compound	symmetry	system	theory	remark	result
GeSi3	R-3	+1% biaxial strain in the (0001) plane, other dimensions held	LAK	-	electronic density of states near the Fermi level (within about 0.2 eV) 0.031 states/eV per atom
InGa	Cmcm	-	HSE06	-	computed band-gap energy 0.00 eV
Al2LaZn3	#191	-	AM05	-	electronic density of states near the Fermi level (within about 0.2 eV) 0.508 states/eV per atom
Ga4Al	#12	-	PBEsol	-	mean bond length between the Ga site and its 12 nearest neighbours 2.907 Å
ScNi2Pb	#225	-	HSE06	without LO-TO splitting	maximum zone-center phonon frequency (no LO-TO splitting) 222 cm⁻¹
CdZnO2	#31	-	r²SCAN	-	lowest optical-branch frequency at the BZ center (negative for an imaginary mode) 57.55 cm⁻¹; Tr(κL)/3 at 300 K 9.559 W/(m·K); average lattice thermal conductivity of the isotopically pure crystal at 300 K 9.854 W/(m·K)
KRbRuSe2Cl4	#119	-	LDA	-	computed minimum direct band gap 0.443 eV
Cd2YPO6	#148	-	PBEsol	-	bulk modulus K 187 GPa